DFT results

r²SCAN molecular dynamics gives one impact of a neutral 15 eV Ar atom on GaN(0001) carrying 3 Cl per 4 outermost Ga (θ$_i$ = 0°, aim point 0.1 Å off the centre of the largest gap between the top atoms, impact parameters 0.89 Å to Ga (0.1 Å below the top) and 0.96 Å to N (0.7 Å below the top), T = 0 K) (remark: not checked against measurements; one trajectory, not a mean) a number of ruptured substrate bonds in the final configuration of 0.00.